Relaxed structures from a DFT study of an O vacancy holding one H in amorphous In-Ga-Sn-Zn oxide (In:Ga:Sn:Zn = 2:1:1:2)

They can include metastable forms and reference structures, such as a clean host or a free molecule. Learned potentials proposed many of the starting structures, and made any amorphous part.

A periodic cell (Ga10HIn20O84Sn10Zn20, charge +1), relaxed in r2SCAN:
145
Lattice="12.1908 0 0 0 12.1908 0 0 0 12.1908" pbc="T T T"
O 6.962 10.318 0.128
O 11.88 0.449 0.372
O 8.383 7.609 0.354
O 2.067 2.503 0.533
Sn 3.799 1.504 0.559
O 8.304 2.052 0.626
Zn 3.313 7.232 0.61
O 5.516 0.502 0.779
O 5.281 7.383 0.914
O 3.356 5.327 1.048
Zn 5.44 5.315 1.148
O 11.148 6.118 1.108
O 9.708 11.147 1.082
In 0.093 2.457 1.158
In 12.061 8.206 1.364
O 2.067 8.284 1.607
O 8.214 4.439 1.732
In 8.502 9.483 1.655
Zn 5.699 11.015 1.67
Sn 2.412 10.314 1.801
O 2.909 0.104 1.877
O 0.366 10.26 1.869
In 8.854 6.48 2.006
O 10.221 8.551 2.44
O 4.402 9.791 2.379
In 11.225 11.836 2.355
O 10.742 3.413 2.455
Sn 8.674 2.632 2.599
O 1.239 4.267 2.64
O 3.762 2.628 2.715
O 7.279 10.664 2.821
Sn 11.712 5.223 2.948
In 5.366 7.844 2.908
O 0.335 1.339 2.99
Sn 3.191 4.779 3.016
O 5.312 5.062 3.06
O 7.511 7.829 3.092
O 6.9 1.677 3.22
O 9.707 1.019 3.26
Zn 2.186 1.282 3.265
O 0.256 7.099 3.362
O 3.453 6.875 3.569
O 9.982 6.078 3.7
Zn 1.911 8.031 3.717
Ga 7.23 12.114 3.836
O 2.272 10.078 3.927
Sn 4.908 1.736 4.108
O 5.351 12.001 4.173
In 11.186 2.2 4.372
Zn 6.625 4.509 4.381
In 10.748 8.104 4.433
Zn 4.32 10.284 4.386
O 11.499 11.37 4.456
O 8.495 3.442 4.556
O 11.602 4.292 4.919
O 5.339 8.33 4.95
O 3.069 1.206 5.006
O 2.884 4.777 5.019
Ga 0.846 10.519 5.037
Zn 7.306 7.936 5.136
O 5.683 3.022 5.368
O 7.594 5.906 5.351
In 9.616 5.106 5.532
O 0.245 8.854 5.46
O 7.98 12.176 5.479
In 4.041 6.684 5.639
O 9.423 9.377 5.64
In 9.874 11.465 5.729
O 0.438 2.022 6.048
In 1.267 4.041 6.05
O 10.05 1.641 6.096
In 7.831 2.011 6.158
O 10.726 6.928 6.293
O 4.075 10.619 6.262
O 2.597 8.052 6.375
O 1.289 11.361 6.626
Sn 2.101 1.063 6.816
O 5.012 5.405 6.851
Zn 4.566 3.534 6.963
In 0.653 7.536 7.099
O 6.109 0.976 7.173
O 7.441 7.913 7.187
O 2.689 2.97 7.287
Ga 4.968 11.83 7.312
In 7.02 5.664 7.366
In 9.511 8.228 7.43
Ga 11.289 1.617 7.494
O 0.634 5.426 7.464
O 7.259 3.429 7.608
O 9.28 5.099 7.65
Sn 3.458 9.359 7.681
O 10.59 11.843 7.785
O 3.491 0.48 8.156
O 4.651 7.841 8.235
Zn 11.061 5.211 8.307
H 8.243 10.541 8.326
O 11.632 8.871 8.355
O 0.65 1.091 8.532
O 8.443 1.379 8.487
Zn 6.346 8.837 8.506
In 0.295 11.019 8.503
O 10.947 3.083 8.64
O 5.033 10.455 8.663
Ga 8.96 11.871 8.835
Ga 6.519 1.779 8.852
O 4.935 2.938 8.932
O 1.985 7.185 9.046
In 8.869 3.497 9.066
O 2.137 9.955 9.071
Zn 3.109 2.269 9.363
Zn 1.433 5.378 9.361
O 6.673 5.653 9.382
O 9.428 7.556 9.42
Ga 3.753 7.004 9.596
Zn 0.176 2.627 10.004
O 1.843 3.655 10.041
O 11.696 6.027 10.005
Zn 4.378 11.843 10.014
O 6.182 0.387 10.069
Sn 11.239 8.04 10.187
O 6.932 8.508 10.296
O 7.25 2.93 10.412
Sn 5.567 4.225 10.371
O 3.943 5.413 10.407
O 12.18 11.128 10.506
In 7.954 6.622 10.729
O 9.062 11.742 10.691
Ga 2.085 9.19 10.811
O 3.094 0.792 10.894
O 9.163 4.758 10.933
Zn 8.356 9.662 10.944
O 3.701 8.225 11.049
O 10.244 9.382 11.309
O 0.594 8.254 11.45
Zn 1.35 12.143 11.531
O 11.566 3.255 11.613
Zn 11.022 5.064 11.649
Ga 10.702 11.28 11.666
In 7.326 0.418 11.819
Zn 2.764 4.112 11.778
Zn 5.726 8.727 11.796
O 4.599 3.156 11.856
O 6.633 5.072 11.917
O 2.509 10.553 11.971
Ga 8.026 3.767 12.096

A periodic cell (Ga10HIn20O84Sn10Zn20, charge +1), relaxed in HSE06:
145
Lattice="12.1908 0 0 0 12.1908 0 0 0 12.1908" pbc="T T T"
O 6.91 10.081 0.191
O 8.525 7.544 0.321
O 11.861 0.451 0.396
Sn 3.776 1.435 0.483
O 2.094 2.485 0.572
O 5.541 0.503 0.653
O 8.339 2.147 0.676
Zn 3.344 7.172 0.683
O 5.309 7.3 0.99
O 3.376 5.269 1.081
O 11.201 6.11 1.149
O 9.785 11.035 1.082
In 0.108 2.437 1.167
Zn 5.47 5.286 1.206
In 12.058 8.196 1.399
O 2.064 8.255 1.589
In 8.487 9.466 1.636
Zn 5.767 11.015 1.563
Sn 2.416 10.281 1.74
O 2.933 0.066 1.816
O 8.251 4.483 1.803
O 0.391 10.233 1.917
In 8.884 6.508 2.044
O 4.413 9.82 2.334
In 11.245 11.823 2.339
O 10.201 8.524 2.447
O 10.777 3.425 2.49
Sn 8.697 2.65 2.642
O 1.261 4.279 2.687
O 3.763 2.615 2.773
O 7.296 10.699 2.786
In 5.357 7.905 2.921
O 0.369 1.331 2.989
Sn 11.737 5.226 2.972
Sn 3.205 4.745 3.052
O 5.293 4.994 3.101
O 7.504 7.833 3.094
O 9.754 1.05 3.24
Zn 2.23 1.28 3.219
O 6.912 1.692 3.246
O 0.253 7.102 3.38
O 3.455 6.859 3.568
O 10.008 6.084 3.726
Zn 1.918 8.026 3.678
Ga 7.229 12.117 3.829
O 2.281 10.076 3.893
Sn 4.917 1.743 4.148
O 5.362 12.019 4.2
Zn 4.264 10.367 4.337
In 11.24 2.205 4.364
Zn 6.619 4.496 4.413
In 10.741 8.12 4.428
O 11.506 11.377 4.436
O 8.515 3.43 4.584
O 3.075 1.167 5.008
O 11.621 4.314 4.95
O 5.321 8.282 4.96
Ga 0.858 10.536 4.999
O 2.865 4.801 5.059
Zn 7.261 7.864 5.133
O 5.662 3.038 5.386
O 7.618 5.874 5.372
O 0.261 8.866 5.404
O 8.038 12.183 5.441
In 9.636 5.095 5.532
In 4.011 6.678 5.636
O 9.485 9.412 5.671
In 9.918 11.486 5.736
O 0.459 2.075 6.049
O 10.101 1.638 6.082
In 7.893 1.987 6.141
In 1.256 4.092 6.114
O 4.028 10.546 6.244
O 10.706 6.95 6.299
O 2.552 7.962 6.499
O 1.253 11.388 6.597
Sn 2.094 1.074 6.796
O 5.042 5.439 6.837
Zn 4.53 3.589 6.945
O 6.089 0.924 7.043
In 0.548 7.564 7.026
O 7.435 7.893 7.174
Ga 4.941 11.787 7.239
O 2.681 2.978 7.296
In 7.035 5.638 7.375
In 9.481 8.259 7.416
Ga 11.311 1.634 7.499
O 0.652 5.505 7.54
O 7.253 3.377 7.602
O 9.293 5.025 7.626
Sn 3.438 9.326 7.704
O 10.584 11.862 7.799
O 3.502 0.478 8.097
O 4.623 7.822 8.282
O 11.644 8.872 8.348
O 8.412 1.362 8.423
Zn 11.031 5.248 8.364
O 0.682 1.11 8.492
Zn 6.325 8.811 8.488
H 8.286 10.511 8.465
In 0.303 11.036 8.49
O 5.026 10.434 8.607
Ga 6.462 1.769 8.68
O 10.932 3.064 8.674
O 4.944 2.956 8.912
Ga 8.982 11.898 8.881
In 8.847 3.464 9.074
O 2.136 9.972 9.072
Zn 3.091 2.318 9.334
O 9.44 7.463 9.34
O 6.793 5.514 9.396
O 2.029 7.306 9.394
Zn 1.392 5.491 9.471
Ga 3.836 6.998 9.703
O 6.11 0.422 9.937
Zn 4.315 11.847 9.919
Zn 0.183 2.68 10.016
O 11.675 6.079 10.042
O 1.847 3.718 10.053
Sn 11.153 8.095 10.17
O 6.9 8.42 10.268
Sn 5.613 4.163 10.396
O 4.035 5.383 10.43
O 12.056 11.275 10.441
O 7.288 2.841 10.482
In 7.991 6.619 10.714
O 8.965 11.96 10.75
Ga 2.062 9.008 10.75
O 3.038 0.763 10.858
O 9.189 4.747 10.933
Zn 8.184 9.762 10.906
O 10.077 9.547 11.005
O 3.774 8.213 11.15
O 0.428 8.36 11.483
Zn 1.299 12.053 11.51
In 7.244 0.846 11.616
Ga 10.607 11.351 11.627
O 11.612 3.285 11.651
Zn 11.044 5.088 11.682
O 4.601 3.073 11.807
Zn 2.793 4.082 11.8
Zn 5.7 8.624 11.814
O 6.637 5.027 11.944
O 2.413 10.451 11.912
Ga 8.097 3.857 12.171

A periodic cell (Ga10HIn20O84Sn10Zn20, net moment 1 μB), relaxed in r2SCAN:
145
Lattice="12.1908 0 0 0 12.1908 0 0 0 12.1908" pbc="T T T"
O 11.841 0.466 0.437
Sn 3.781 1.53 0.586
O 2.057 2.507 0.558
Zn 3.284 7.145 0.581
O 5.528 0.613 0.742
O 8.259 2.112 0.692
O 5.226 7.325 0.816
O 3.297 5.28 1.103
Zn 5.395 5.258 1.068
O 9.837 10.905 1.12
In 0.107 2.444 1.249
O 11.44 6.003 1.209
In 0.026 8.133 1.415
Zn 5.698 11.028 1.477
O 2.134 8.256 1.623
O 8.403 4.515 1.657
In 9.181 6.508 1.761
Sn 2.447 10.315 1.832
O 2.931 0.103 1.902
O 0.428 10.222 1.998
O 7.604 7.786 2.444
O 10.39 8.342 2.374
In 8.746 9.571 2.362
O 4.441 9.809 2.356
In 11.272 11.817 2.377
Sn 8.709 2.684 2.611
O 10.794 3.376 2.566
O 7.251 10.864 2.646
O 3.786 2.602 2.775
O 1.319 4.144 2.794
In 5.476 7.8 2.783
O 5.358 5.044 2.989
O 0.367 1.275 3.053
Sn 3.253 4.731 3.096
Sn 11.823 5.157 3.06
O 9.698 1.019 3.22
Zn 2.221 1.287 3.316
O 6.909 1.744 3.324
O 0.388 7.036 3.549
O 3.567 6.851 3.574
O 10.035 6.024 3.671
Zn 2.04 7.998 3.725
Ga 7.254 12.173 3.846
O 2.285 9.997 3.983
Sn 4.928 1.736 4.216
O 5.394 12.006 4.229
Zn 4.402 10.274 4.345
In 11.191 2.126 4.424
Zn 6.639 4.544 4.357
O 8.445 3.492 4.541
In 10.798 7.936 4.457
O 11.438 11.325 4.516
O 9.021 9.212 4.699
O 5.508 8.32 4.802
O 11.615 4.292 4.981
O 3.087 1.166 5.057
O 2.866 4.834 5.112
Ga 0.82 10.461 5.059
Zn 7.412 8.044 5.229
O 5.531 3.203 5.34
O 7.591 5.999 5.314
O 8.117 12.121 5.444
In 9.61 5.079 5.508
In 4.089 6.749 5.641
O 0.016 8.931 5.679
In 9.804 11.006 5.79
O 0.448 1.987 6.053
In 1.211 4.07 6.145
O 10.059 1.889 6.158
In 7.946 1.958 6.16
O 4.176 10.521 6.238
O 10.519 6.977 6.376
O 2.57 8.079 6.357
O 1.348 11.257 6.645
Sn 2.075 1.01 6.842
O 6.033 0.992 6.945
Zn 4.438 3.655 6.925
O 5.018 5.497 6.9
In 0.65 7.583 7.239
O 7.463 8.015 7.246
O 2.627 2.964 7.332
In 7.062 5.626 7.326
Ga 4.993 11.789 7.282
Ga 11.285 1.544 7.517
O 0.434 5.47 7.505
In 9.525 8.499 7.496
O 7.179 3.363 7.58
O 9.225 4.894 7.578
Sn 3.421 9.388 7.693
O 10.53 11.846 7.796
O 3.525 0.446 8.129
Zn 10.75 5.707 8.346
O 4.601 7.86 8.268
O 8.331 1.327 8.374
O 0.699 0.974 8.476
O 11.596 8.831 8.533
In 0.219 10.962 8.533
Ga 6.399 1.827 8.631
Zn 6.322 8.811 8.601
H 8.115 10.605 8.603
O 5.011 10.44 8.68
O 10.902 2.831 8.787
O 4.854 2.982 8.907
In 8.882 3.345 9.041
O 1.944 7.124 9.03
Ga 8.945 11.904 8.954
O 2.084 9.931 9.092
O 9.463 7.259 9.179
O 6.676 5.54 9.323
Zn 3.034 2.287 9.354
Zn 1.233 5.364 9.376
Ga 3.69 6.958 9.578
O 6.064 0.468 9.879
Zn 4.308 11.858 9.981
Zn 0.08 2.707 10.109
O 1.782 3.672 10.075
O 11.653 6.067 10.092
Sn 5.567 4.189 10.372
Sn 10.897 8.009 10.424
O 6.91 8.307 10.377
O 7.211 2.837 10.47
O 3.968 5.42 10.463
O 12.132 11.214 10.546
In 8 6.5 10.598
O 9.907 9.738 10.748
O 9.084 0.05 10.787
O 9.197 4.606 10.817
Ga 1.946 9.195 10.831
O 3.06 0.815 10.911
O 3.549 8.188 11.037
Zn 8.097 9.695 11.194
O 0.383 8.385 11.5
In 7.187 0.77 11.605
Ga 10.591 11.397 11.631
Zn 1.313 12.165 11.552
Zn 10.992 5.092 11.683
Zn 5.487 8.729 11.678
O 11.563 3.295 11.759
Zn 2.728 4.123 11.786
O 4.598 3.204 11.903
O 6.688 5.086 11.89
O 9.451 7.248 11.942
O 6.54 10.371 12.02
O 2.443 10.541 11.995
Ga 8.087 3.788 12.088

A periodic cell (Ga10HIn20O84Sn10Zn20, net moment 1 μB), relaxed in HSE06:
145
Lattice="12.1908 0 0 0 12.1908 0 0 0 12.1908" pbc="T T T"
O 11.825 0.48 0.437
Sn 3.76 1.504 0.543
O 2.051 2.492 0.575
Zn 3.278 7.132 0.614
O 5.515 0.621 0.718
O 8.248 2.134 0.697
O 5.218 7.322 0.857
O 3.309 5.264 1.109
Zn 5.409 5.278 1.097
O 11.472 6.037 1.243
O 9.844 10.913 1.16
In 0.099 2.45 1.259
In 0.013 8.148 1.413
Zn 5.71 11.037 1.467
O 2.117 8.262 1.621
O 8.429 4.526 1.655
In 9.19 6.525 1.78
Sn 2.433 10.312 1.812
O 2.925 0.092 1.875
O 0.427 10.234 1.973
O 7.612 7.812 2.41
O 10.392 8.349 2.388
In 8.758 9.585 2.401
O 4.425 9.83 2.359
In 11.282 11.831 2.381
Sn 8.717 2.698 2.612
O 10.807 3.397 2.58
O 7.255 10.87 2.654
O 3.774 2.604 2.787
O 1.326 4.17 2.81
In 5.486 7.862 2.789
O 5.346 4.992 3.005
O 0.362 1.283 3.058
Sn 3.26 4.725 3.098
Sn 11.832 5.173 3.07
O 9.719 1.054 3.213
Zn 2.224 1.294 3.29
O 6.909 1.761 3.313
O 3.579 6.846 3.561
O 0.383 7.04 3.574
O 10.04 6.034 3.678
Zn 2.044 7.985 3.699
Ga 7.242 0.003 3.835
O 2.264 9.995 3.965
Sn 4.922 1.755 4.202
O 5.389 12.037 4.221
Zn 4.333 10.348 4.33
In 11.195 2.156 4.423
Zn 6.633 4.524 4.377
O 8.459 3.48 4.544
In 10.806 7.933 4.472
O 11.423 11.274 4.499
O 9.031 9.206 4.71
O 5.526 8.278 4.803
O 3.089 1.152 5.043
O 11.614 4.309 4.986
O 2.867 4.842 5.107
Ga 0.81 10.439 5.061
O 7.595 5.975 5.333
Zn 7.416 8.025 5.258
O 5.526 3.18 5.353
O 8.135 12.134 5.414
In 9.603 5.082 5.502
In 4.099 6.744 5.616
O 0.037 8.902 5.694
In 9.8 11.012 5.783
O 0.458 2.014 6.037
In 1.215 4.085 6.135
In 7.976 1.942 6.173
O 10.08 1.865 6.157
O 4.192 10.502 6.237
O 10.486 6.978 6.379
O 2.608 8.069 6.389
O 1.344 11.259 6.62
Sn 2.072 1.009 6.812
Zn 4.429 3.669 6.924
O 5.03 5.508 6.88
O 6.073 0.962 6.953
O 2.618 2.962 7.317
In 7.063 5.601 7.331
In 0.693 7.604 7.265
O 7.478 8.01 7.26
Ga 4.993 11.789 7.265
Ga 11.303 1.53 7.516
O 0.454 5.501 7.485
In 9.528 8.504 7.492
O 7.2 3.346 7.573
O 9.238 4.876 7.572
Sn 3.453 9.382 7.702
O 10.526 11.826 7.79
O 3.527 0.452 8.09
Zn 10.747 5.755 8.304
O 4.607 7.866 8.313
O 0.712 0.938 8.418
O 8.343 1.324 8.391
O 11.604 8.83 8.539
In 0.23 10.964 8.522
Ga 6.401 1.823 8.621
Zn 6.334 8.795 8.616
H 8.139 10.585 8.624
O 5.016 10.445 8.663
O 10.89 2.776 8.812
O 4.862 2.986 8.896
In 8.884 3.342 9.033
Ga 8.959 11.906 8.962
O 1.95 7.132 9.055
O 2.093 9.913 9.078
O 9.465 7.282 9.179
Zn 3.017 2.308 9.327
O 6.694 5.513 9.325
Zn 1.215 5.377 9.371
Ga 3.691 6.95 9.597
O 6.061 0.479 9.878
Zn 4.305 11.878 9.951
O 1.761 3.679 10.077
O 11.641 6.075 10.071
Zn 0.023 2.804 10.162
Sn 5.568 4.176 10.373
O 3.978 5.403 10.45
Sn 10.903 8.01 10.416
O 6.929 8.282 10.39
O 7.203 2.833 10.468
O 12.082 11.243 10.52
In 8.018 6.485 10.581
O 9.181 4.582 10.793
Ga 1.951 9.164 10.818
O 9.904 9.697 10.829
O 9.038 12.188 10.81
O 3.034 0.803 10.893
O 3.544 8.163 11.06
Zn 8.065 9.739 11.168
O 0.375 8.386 11.494
Zn 1.285 12.139 11.544
In 7.169 0.83 11.591
Zn 10.946 5.166 11.704
Zn 5.494 8.689 11.686
Ga 10.572 11.386 11.653
O 11.557 3.375 11.822
Zn 2.732 4.105 11.793
O 4.571 3.162 11.856
O 6.673 5.067 11.893
O 9.51 7.126 11.927
O 6.494 10.337 12.019
O 2.416 10.52 11.982
Ga 8.089 3.803 12.092

A periodic cell (Ga10HIn20O84Sn10Zn20, charge -1), relaxed in r2SCAN:
145
Lattice="12.1908 0 0 0 12.1908 0 0 0 12.1908" pbc="T T T"
O 11.846 0.462 0.472
Sn 3.784 1.54 0.601
O 2.046 2.493 0.551
Zn 3.251 7.151 0.581
O 8.249 2.12 0.691
O 5.525 0.618 0.752
O 5.183 7.312 0.802
Zn 5.368 5.247 1.046
O 3.261 5.282 1.105
O 9.849 10.889 1.136
O 11.456 5.971 1.194
In 0.101 2.434 1.269
In 0.035 8.114 1.413
Zn 5.698 11.023 1.468
O 8.411 4.514 1.644
O 2.133 8.263 1.646
In 9.197 6.501 1.722
O 2.932 0.109 1.918
Sn 2.445 10.316 1.859
O 0.425 10.216 2.02
O 7.571 7.765 2.27
O 10.391 8.31 2.326
In 8.723 9.538 2.338
O 4.448 9.807 2.36
In 11.254 11.796 2.417
Sn 8.704 2.689 2.606
O 10.788 3.359 2.57
O 7.273 10.905 2.594
O 3.787 2.595 2.771
O 1.313 4.11 2.803
In 5.474 7.773 2.766
O 5.342 5.058 2.978
O 0.354 1.257 3.087
Sn 3.238 4.735 3.097
Sn 11.816 5.138 3.051
O 9.682 1.022 3.221
Zn 2.21 1.286 3.33
O 6.9 1.741 3.31
O 0.38 7.009 3.518
O 3.538 6.856 3.579
O 10.023 6.004 3.652
Zn 2.003 8.011 3.775
Ga 7.296 12.175 3.836
O 2.288 10.021 3.998
Sn 4.935 1.714 4.206
Zn 6.625 4.526 4.348
Zn 4.415 10.265 4.348
O 5.428 11.991 4.251
In 10.772 7.92 4.433
In 11.164 2.105 4.451
O 8.433 3.481 4.531
O 8.941 9.125 4.524
O 11.372 11.276 4.548
O 5.513 8.304 4.779
O 11.612 4.282 4.974
O 3.094 1.15 5.059
O 2.857 4.829 5.109
Ga 0.787 10.464 5.062
Zn 7.418 8.02 5.228
O 5.505 3.198 5.324
O 7.577 5.978 5.285
O 8.176 12.126 5.424
In 9.6 5.069 5.499
In 4.095 6.743 5.631
O 0.101 8.845 5.584
In 9.735 10.826 5.864
O 0.443 1.968 6.068
In 1.203 4.058 6.139
In 7.963 1.939 6.178
O 10.062 1.996 6.21
O 4.19 10.511 6.244
O 10.496 6.981 6.366
O 2.604 8.082 6.369
O 1.321 11.256 6.652
Sn 2.079 1.002 6.848
Zn 4.443 3.652 6.925
O 5.012 5.495 6.9
O 6.058 0.985 6.953
In 0.67 7.591 7.229
O 7.426 7.939 7.242
O 2.632 2.961 7.322
In 7.059 5.654 7.318
Ga 5.014 11.782 7.279
O 0.437 5.478 7.479
In 9.511 8.592 7.46
Ga 11.288 1.554 7.558
O 7.168 3.367 7.568
O 9.209 4.911 7.574
Sn 3.443 9.385 7.712
O 10.567 11.949 7.93
O 3.545 0.441 8.118
Zn 10.735 5.783 8.283
O 4.609 7.857 8.3
O 8.329 1.351 8.406
O 0.751 1.004 8.513
Ga 6.403 1.838 8.64
Zn 6.34 8.791 8.597
O 11.697 8.837 8.561
In 0.224 10.979 8.566
O 5.041 10.44 8.678
O 10.921 2.865 8.808
H 8.058 10.684 8.754
O 4.847 2.988 8.914
In 8.891 3.364 9.026
O 1.955 7.11 9.015
Ga 8.977 11.942 9.004
O 9.474 7.324 9.137
O 2.128 9.971 9.114
Zn 3.023 2.282 9.349
O 6.685 5.539 9.322
Zn 1.212 5.362 9.353
Ga 3.682 6.959 9.596
O 6.051 0.492 9.895
Zn 4.31 11.856 9.978
Zn 0.095 2.705 10.125
O 1.79 3.685 10.072
O 11.642 6.072 10.054
Sn 5.571 4.197 10.375
Sn 10.925 8.029 10.395
O 6.922 8.305 10.383
O 7.204 2.848 10.474
O 3.975 5.426 10.483
In 8.032 6.509 10.566
O 12.167 11.196 10.592
O 9.104 0.079 10.843
O 9.197 4.602 10.805
Ga 1.945 9.227 10.845
O 9.922 9.752 10.752
O 3.072 0.822 10.917
O 3.534 8.197 11.044
Zn 8.093 9.736 11.141
O 0.403 8.373 11.502
In 7.185 0.769 11.615
Zn 1.329 12.183 11.586
Zn 10.994 5.097 11.652
Zn 5.499 8.717 11.685
Ga 10.607 11.394 11.661
O 11.579 3.3 11.772
Zn 2.716 4.122 11.786
O 4.601 3.225 11.93
O 6.692 5.1 11.89
O 9.511 7.213 11.894
O 6.527 10.385 11.99
O 2.456 10.553 12.024
Ga 8.081 3.793 12.079

A periodic cell (Ga10HIn20O84Sn10Zn20, charge -1), relaxed in HSE06:
145
Lattice="12.1908 0 0 0 12.1908 0 0 0 12.1908" pbc="T T T"
O 11.832 0.478 0.475
Sn 3.765 1.515 0.563
O 2.039 2.478 0.566
Zn 3.247 7.135 0.611
O 5.515 0.625 0.725
O 8.243 2.143 0.699
O 5.179 7.308 0.841
O 3.274 5.265 1.111
Zn 5.383 5.264 1.077
O 11.484 6.007 1.223
O 9.855 10.901 1.176
In 0.093 2.44 1.278
In 0.021 8.13 1.407
Zn 5.711 11.031 1.455
O 8.436 4.526 1.644
O 2.115 8.268 1.641
In 9.201 6.519 1.74
Sn 2.431 10.313 1.839
O 2.926 0.097 1.892
O 0.425 10.229 1.992
O 7.578 7.793 2.253
O 10.39 8.317 2.333
In 8.733 9.553 2.366
O 4.431 9.827 2.361
In 11.264 11.81 2.425
Sn 8.715 2.702 2.609
O 10.802 3.381 2.582
O 7.269 10.902 2.61
O 3.775 2.59 2.778
O 1.319 4.14 2.814
In 5.482 7.84 2.768
O 5.329 4.997 2.993
O 0.349 1.266 3.093
Sn 3.245 4.725 3.098
Sn 11.823 5.156 3.057
O 9.707 1.058 3.216
Zn 2.214 1.287 3.306
O 6.901 1.755 3.303
O 0.373 7.018 3.537
O 3.553 6.848 3.565
O 10.028 6.013 3.655
Zn 2.012 7.995 3.739
Ga 7.279 0 3.83
O 2.264 10.014 3.981
Sn 4.928 1.731 4.192
O 5.418 12.019 4.246
Zn 4.351 10.33 4.335
Zn 6.618 4.501 4.369
In 10.78 7.917 4.445
In 11.17 2.14 4.451
O 8.45 3.469 4.534
O 8.946 9.107 4.53
O 11.358 11.218 4.53
O 5.526 8.269 4.778
O 3.095 1.138 5.046
O 11.611 4.301 4.977
O 2.856 4.837 5.102
Ga 0.776 10.437 5.068
Zn 7.422 7.994 5.24
O 5.498 3.174 5.338
O 7.577 5.951 5.298
O 8.192 12.133 5.396
In 9.591 5.075 5.491
In 4.103 6.74 5.606
O 0.11 8.819 5.612
In 9.725 10.819 5.852
O 0.456 1.997 6.052
In 1.206 4.074 6.13
In 7.996 1.92 6.191
O 10.085 1.968 6.211
O 4.2 10.495 6.243
O 10.451 6.982 6.36
O 2.64 8.074 6.4
O 1.314 11.261 6.629
Sn 2.075 1.003 6.819
Zn 4.437 3.665 6.926
O 5.024 5.507 6.878
O 6.098 0.954 6.96
O 7.433 7.922 7.249
O 2.624 2.962 7.309
In 7.061 5.639 7.322
In 0.715 7.613 7.258
Ga 5.014 11.783 7.26
In 9.502 8.597 7.447
O 0.452 5.511 7.457
Ga 11.305 1.539 7.563
O 7.19 3.347 7.562
O 9.218 4.898 7.568
Sn 3.474 9.38 7.721
O 10.571 11.939 7.943
O 3.547 0.446 8.081
Zn 10.727 5.829 8.243
O 4.614 7.863 8.342
O 8.34 1.347 8.425
O 0.767 0.973 8.459
Ga 6.407 1.833 8.628
Zn 6.351 8.773 8.606
O 11.712 8.841 8.569
In 0.236 10.986 8.56
O 5.048 10.445 8.659
O 10.909 2.82 8.829
H 8.086 10.662 8.784
O 4.856 2.989 8.907
In 8.891 3.364 9.017
O 1.963 7.113 9.038
Ga 8.995 11.945 9.018
O 9.476 7.355 9.135
O 2.138 9.95 9.102
Zn 3.004 2.301 9.323
Zn 1.193 5.374 9.347
O 6.706 5.508 9.324
Ga 3.685 6.949 9.614
O 6.054 0.499 9.893
Zn 4.31 11.878 9.95
O 11.627 6.085 10.032
O 1.769 3.694 10.075
Zn 0.037 2.803 10.177
Sn 5.574 4.182 10.378
Sn 10.931 8.037 10.383
O 6.94 8.279 10.388
O 7.2 2.843 10.478
O 3.988 5.408 10.47
In 8.05 6.497 10.546
O 12.124 11.223 10.573
O 9.182 4.583 10.783
Ga 1.953 9.198 10.834
O 9.919 9.716 10.828
O 9.062 0.036 10.869
O 3.05 0.811 10.903
O 3.53 8.171 11.066
Zn 8.063 9.773 11.111
O 0.396 8.376 11.496
In 7.171 0.834 11.602
Zn 1.305 12.159 11.583
Zn 10.953 5.172 11.672
Zn 5.508 8.675 11.69
Ga 10.591 11.386 11.685
O 11.572 3.379 11.833
Zn 2.722 4.103 11.792
O 4.577 3.184 11.887
O 6.676 5.08 11.894
O 9.553 7.113 11.882
O 6.486 10.343 11.992
O 2.433 10.533 12.012
Ga 8.086 3.811 12.084
